When MgPo (F-43m) (type: NiAs) is calculated with the relaxation of a second structure type (r2SCAN+rVV10), the volume change on transformation to the NiAs-type structure is -21.7 % and the DFT bandgap change ΔEg on going to the NiAs-type phase is -0.82 eV.